Simulation summary

Q: What does MS-PBEl give for a neutral Zn vacancy (next to 2 Co) in ZrCoZn4 (space group Pmma) (24-atom cell)?
A: The D(E) averaged from about 0.4 eV below to about 0.4 eV above EF is 0.559 states/eV per atom.